DFT results

When the (112) surface of Ag2MgGeS4 (I-4) (ending in S over 2 S, from the bulk band edges) is calculated with HSE06, the ionization energy is 7.06 eV.
When Ag on Si's site in diamond cubic Si (Fd-3m) is calculated with HSE06, the net spin moment (charge 0) is 3 μB and the net spin moment (charge -2) is 1 μB.
We ran r2SCAN on a (110) slab of Np(P2S6)2 (I41/a) (top layer S, then 2 S, S, P, P and S) and found that its tensile surface stress averaged over directions is 0.1 N/m.
When a (110) slab of LaMoO4F (C2/m) (top layer F, then O, from the bulk band edges) is calculated with HSE06, the electron affinity is 4.27 eV.
When a (10-10) slab of La7Mo7O30 (R-3) (top layer 2 O (out of 5 O), then 2 O (out of 3 O), La (out of LaO), LaO, Mo, Mo (out of MoO), O, O (out of MoO), O (out of LaO), O, O (out of 3 O), 2 O, 3 O (out of 5 O) and LaMo, from the bulk band edges) is calculated with r2SCAN+U, the electron affinity is 4.02 eV.
We ran r2SCAN+rVV10 on Nb2RhS6 (C2/m) and found that its nearest neighbours (Rh–S) is 2.31 Å and its nearest neighbours (Nb–S) is 2.47 Å.
We ran r2SCAN with HSE06 band edges on a Zr self-interstitial in HfZr3O8 (P1) (remark: further charges may be stable) and found that its transition level above valence band (+4/+2) is 3.37 eV, its transition level below conduction band (+4/+2) is 2.17 eV, its transition level above valence band (+2/+1) is 3.63 eV, its transition level below conduction band (+2/+1) is 1.91 eV, its transition level above valence band (+1/0) is 3.97 eV and its transition level below conduction band (+1/0) is 1.57 eV.
When an I self-interstitial in α-TiNI (Pmmn) is calculated with r2SCAN+rVV10 with HSE06 band edges, the transition level above valence band (+1/0) is 0.54 eV and the transition level below conduction band (+1/0) is 0.01 eV.
When a substitutional Er impurity at the Sr site in SrTaF7 (P21/m) (in the growth that favours it most) is calculated with r2SCAN with HSE06 band edges (remark: further charges may be stable), the formation energy with Fermi level at valence band top (charge +1) is -5.27 eV and the formation energy with Fermi level at valence band top (charge 0) is 0.75 eV.
We ran r2SCAN+U on a (010) slab of wolframite-type MnMoO4 (top layer 2 O, then Mn) and found that its outer atoms move out from slab middle (O) is 0.02 Å.
When a substitutional Si impurity at the Ga site in beta-NaGaO2 (in the growth that favours it most) is calculated with r2SCAN with HSE06 band edges, the formation energy with Fermi level at valence band top (charge +1) is -3.53 eV and the formation energy with Fermi level at valence band top (charge 0) is 1.00 eV.
When the (01-15) surface of A7 P (R-3m) (ending in P over P) is calculated with r2SCAN+rVV10, the surface energy is 0.39 J/m².
We ran r2SCAN+rVV10 with HSE06 band edges on Zn vacancy in Mg2HgZnSe4 (I-42m) (remark: further charges may be stable) and found that its emission width at 300 K (electron capture at charge -1) is 0.39 eV.
When a (51-1) slab of Ca5MnO6 (C2/m) (top layer Ca5MnO6, then Ca5MnO6) is calculated with r2SCAN+U, the surface energy is 0.76 J/m².
We ran r2SCAN+rVV10 on a (100) slab of Nb2Te3 (C2/m) (top layer Te, then 2 Te) and found that its outer atoms move out from slab middle (Te) is -0.02 Å.
We ran r2SCAN+rVV10 on a small electron polaron in C18H32CdN6O8 (C2) and found that its trapping energy is 1.21 eV, its level below conduction band is 3.75 eV and its distortion energy is 2.54 eV.